Simulation summary

- technetium heptoxide (Tc2O7) (#61): r2SCAN+rVV10 m_e* along b 3.6 m_e, m_e* along c 5.5 m_e, effective electron mass in the a direction 6.9 m_e
- RbK2Bi (#225): r2SCAN + SOC SO split-off energy 1.47 eV, spin splitting of the valence band 0.00 meV, k-linear spin-splitting coefficient of the valence band 0.00 eV Å, energy separation of the spin-split conduction bands 0.00 meV, spin-splitting coefficient α for conduction electrons 0.00 eV Å
- Sr3GaN3 (Pnma): r2SCAN shifted to the HSE06 gap calculated excess of the optical onset over the energy gap 0.05 eV, direct optical absorption onset E_onset at 10 μm⁻¹ 3.00 eV, linear absorption coefficient (direct transitions, 589 nm) 0.75 per μm, ideal solar conversion efficiency of a 0.5 micron thick PV cell without phonon-assisted absorption 19.4 %
- MgZr2Au2 (P4/mbm): DFT (r2SCAN) R(450 nm) 54 %, R(550 nm) 53 %, R(633 nm) 57 %, R(650 nm) 58 %
- C11H12N2O2 (#2): r2SCAN+rVV10 energy spacing of the two uppermost valence bands 0.06 eV
- VPd4Cu (#47): DFT (r2SCAN) V 3d projected DOS at the Fermi level (states/eV per V atom) 1.34, Pd 4d projected DOS at the Fermi level (states/eV per Pd atom) 0.33, Cu 3d projected DOS at the Fermi level (states/eV per Cu atom) 0.19
- Sr8In2Ga (#12): DFT (r2SCAN) normalized volume derivative of the magnetic moment, (V/M)(dM/dV) 1.75, modulus of hydrostatic compression 19.4 GPa
- Rb2RhF5 (#123): DFT (r2SCAN) m_h* (ab plane) 17 m_e, hole effective mass along c 11 m_e